Computed values

The etch step (*O)SiF3 + H2O(g) → *OH + SiF3(OH)(g) (H2O breaking the last Si-O back bond; once the site has reacted with 3 HF) on α-quartz SiO₂(0001), fully dehydroxylated, Si–O–Si bridged (1.44 nm² cell) was studied in transition-state theory on HSE06-D3(BJ)//r²SCAN+rVV10 with a ωB97M-V cluster correction (remark: r2SCAN+rVV10 missed its lab check on barriers), where its log10 of the elementary-step rate per free surface site in s⁻¹ from the gas at p = 1 Torr and T = 25 °C equals -11.5, its log10 of the elementary-step rate per free surface site in s⁻¹ from the gas at p = 1 Torr and T = 250 °C equals -5.7, its log10 of the elementary-step rate per free surface site in s⁻¹ from the gas at p = 1 Torr and T = 600 °C equals -2.5, its log10 of the forward rate constant (s⁻¹) at 25 °C, starting from the adsorbed reactant equals -9.6, its log10 of the forward rate constant (s⁻¹) at 250 °C, starting from the adsorbed reactant equals -0.3 and its log10 of the forward rate constant (s⁻¹) at 600 °C, starting from the adsorbed reactant equals 4.6.
Within transition-state theory on r²SCAN+rVV10, the etch step (*Si)(*SiH)2SiCl + HF(g) → (*Si)(*SiH)SiClF + *SiH2 (HF breaking the Si-Si chain bond) on Si(110), with one H on each top Si atom (1.25 nm² cell) (remark: this method missed its lab check on barriers) is found to have a log10 of the elementary-step rate per free surface site in s⁻¹ from the gas at p = 1 Torr and T = 25 °C of -27.5, a log10 of the elementary-step rate per free surface site in s⁻¹ from the gas at p = 1 Torr and T = 250 °C of -14.5, a log10 of the elementary-step rate per free surface site in s⁻¹ from the gas at p = 1 Torr and T = 600 °C of -7.4, a log10 of the forward rate constant (s⁻¹) at 25 °C, starting from the adsorbed reactant of -21.9 and a log10 of the forward rate constant (s⁻¹) at 250 °C, starting from the adsorbed reactant of -7.5.
Within transition-state theory on r²SCAN+rVV10, the etch step Br2(g) → Br (on a further Ge) + Br (on a further Ge), with the surface's Ge-Ge and Ge-Ge parted, and Ge-F formed, and Ge-F parted (the first reaction of Br2 near the Ge-Ge back bond of (*Ge)GeF3; once the site has reacted with 2 F2) on Ge(111) with one F on each top Ge atom (1.25 nm² cell) (remark: this method missed its lab check on barriers; an adsorbed atom starts beneath the surface; another bond may react more easily) is found to have a log10 of the gas-surface reaction rate per open site in s⁻¹ at 1 Torr and 25 °C, gas phase as the initial state of -9.6, a log10 of the gas-surface reaction rate per open site in s⁻¹ at 1 Torr and 250 °C, gas phase as the initial state of -4.6, a log10 of the gas-surface reaction rate per open site in s⁻¹ at 1 Torr and 600 °C, gas phase as the initial state of -1.8, a base-10 logarithm of the forward rate constant in s⁻¹ at 25 °C, with the adsorbed state as the initial state of -4.4, a base-10 logarithm of the forward rate constant in s⁻¹ at 250 °C, with the adsorbed state as the initial state of 2.8 and a base-10 logarithm of the forward rate constant in s⁻¹ at 600 °C, with the adsorbed state as the initial state of 6.7.